Calculated properties

La3Bi2Te (P-3m1) by PBEsol (remark: without LO-TO splitting) => highest optical phonon frequency at Γ 140 cm^-1
tetragonal VNi8 (No. 139) by MACE-MPA-0 (machine-learned potential) (remark: without LO-TO splitting) => highest optical phonon frequency at Γ 259 cm^-1